r²SCAN run on an N vacancy near the interface of Si3N4 on the polar faces of GaN, 3.7 Å into the amorphous Si3N4 from interface 2, the N face, (000-1), of GaN against Si3N4, at a site bonded to 3 Si (remark: one site in one model; includes a wider rearrangement of the stack; the carrier is trapped on other atoms nearby; not converged with the cell's size; the same calculation in HSE06 missed its lab check) finished: (0/-1) charge transition level above the VBM of GaN = 1.24 eV
TASK run on N vacancy with added H and F near the interface of Al2O3 on GaN(0001), 1.5 Å deep in GaN, interface 1, Ga-face (0001) GaN/Al2O3 (remark: one site in one model; one charge is only metastable; the same calculation in HSE06 missed its lab check) finished: (+1/0) charge transition level above the VBM of GaN = 3.21 eV, (-1/-2) charge transition level above the VBM of GaN = 3.65 eV
HISS run on O on N's site with added H near the interface of Al2SiO5 on GaN(0001), 4.1 Å deep in GaN, interface 1, Ga-face (0001) GaN/Al2SiO5 (remark: one site in one model; a metastable level in HSE06; the same calculation in HSE06 missed its lab check) finished: (+1/0) charge transition level above the VBM of GaN = 1.69 eV
TASK run on nitrogen vacancy near the SiO2/GaN(1-100) interface, d_int = 0.5 Å in GaN (interface #1), 1NN shell: 3 Ga, 1 Si (remark: one site in one model; one charge is only metastable; the same calculation in HSE06 missed its lab check) finished: (-1/-2) charge transition level above the VBM of GaN = 3.77 eV, (-2/-3) charge transition level above the VBM of GaN = 4.37 eV